ωB97X-D3(BJ) predicts that the transition state of the gas-phase silylation YCp3 + SiH4 → Y(SiH3)Cp2 + CpH (singlet pathway) has a magnitude of the imaginary frequency of 541 cm-1, a Y-H distance (additional bond between the two reactants) of 2.18 Å, a Y-H Mayer bond order (additional bond between the two reactants) of 0.14 and a total Hirshfeld charge on the first reactant's atoms of 0.18 e.
ωB97X-D3(BJ) gives the transition state of the gas-phase protolysis MoCp2Cl2 + CH3OH → Mo(CH3O)CpCl2 + CpH (on the triplet surface) a magnitude of the imaginary frequency of 1220 cm-1, a total Hirshfeld charge on the first reactant's atoms of 0.01 e and a net spin population on the first reactant's atoms of 1.93.
B3LYP-D4/C-PCM predicts that the transition state in the aqueous cleavage of the In-O bond of In(OH)2(H2O)-OIn(OH)2(H2O) (a cluster model of In2O3) by water (helped by NH3) (3 further explicit waters, etchant at 1 mol/L, hydrolysis; at this point: In-O breaks) has a magnitude of the imaginary frequency of 111 cm-1.
ωB97X-D3(BJ) predicts that the transition state of the gas-phase oxidative addition Rh(C2H4)2(acac) + N2H4 → Rh(C2H4)2(acac)(NH2)2 (singlet path; acac: acetylacetonate) (remark: spin-contaminated) has a magnitude of the imaginary frequency of 644 cm-1, a total Hirshfeld charge on the first reactant's atoms of 0.00 e and a magnitude of the net spin population on the first reactant's atoms of 0.39.
ωB97X-D3(BJ) gives the transition state of the gas-phase ligand exchange ReF6 + BCl3 → ReClF5 + BCl2F (doublet path, step 1 of 2) a magnitude of the imaginary frequency of 195 cm-1, a total Hirshfeld charge on the first reactant's atoms of 0.05 e and a net spin population on the first reactant's atoms of 0.98.
ωB97X-D3(BJ) predicts that the activated complex through which CH3OH oxidatively adds to IrCl(CO)3 in the gas phase to yield IrH(CH3O)Cl(CO)3 (singlet pathway) has a magnitude of the imaginary frequency of 1397 cm-1 and a total Hirshfeld charge on the first reactant's atoms of 0.08 e.
ωB97X-D3(BJ) predicts that the transition state of the gas-phase oxidative addition Rh(C2H4)Cp + HF → RhH(C2H4)CpF (singlet path) has a magnitude of the imaginary frequency of 1097 cm-1 and a total Hirshfeld charge on the first reactant's atoms of 0.24 e.
ωB97X-D3(BJ) predicts that the transition state of the gas-phase protolysis Hf(CH3O)3I + HI → Hf(CH3O)2I2 + CH3OH (singlet path) has a magnitude of the imaginary frequency of 156 cm-1 and a total Hirshfeld charge on the first reactant's atoms of -0.03 e.